Computed values

Calculations on GeSi12C (R3m) (+1.5% biaxial strain in the (0001) plane) with DFT-r2SCAN yield a V/N of 19 Å3/atom.

With DFT-PBEsol, we obtain for Co3Zn2B2 (Cmmm) (spins alternating (100) planes) a V/N of 10 Å3/atom.

Calculations on PtTlSe (C2/m) with PET-OMat-S (machine-learned potential) yield a V/N of 27 Å3/atom.

With BLYP, we obtain for InGaZnO$_{4}$ (R3m) (biaxial ε$_{∥}$ = -3%, (11$\bar{2}$0) plane) a V/N of 12 Å3/atom.

Calculations on NaRuBiSbO$_{6}$ (R3) with CHGNet 0.3.0 (machine-learned potential) yield a V/N of 14 Å3/atom.

Calculations on WCl$_{3}$ (Pm$\bar{3}$m) with LAK yield a V/N of 28 Å3/atom.

With MACE-MPA-0 (machine-learned potential), we obtain for ZrTaCSn (P3m1) (ordered P3m1 structure with 17% unlike-atom pairs) a V/N of 17 Å3/atom.

Calculations on InGeTe2 (P4/mmm) with DFT-PBEsol yield a V/N of 27 Å3/atom.